Computed values

CuAuZnSnSe4 (I-4, no. 82) was studied in DFT (r2SCAN), where its energy of formation equals -0.38 eV/atom.
YScZn6 (P4/mmm, no. 123) was studied in optB88-vdW, where its energy of formation equals -0.31 eV/atom.
Within optB88-vdW, MgSi2O5 (Cmcm, no. 63) (remark: doubtful: it includes the strain energy of another functional's geometry) is found to have an energy of formation of -2.85 eV/atom.
CoPdNi4 (Cmmm) was studied in DFT (r2SCAN), where its energy of formation equals 0.04 eV/atom.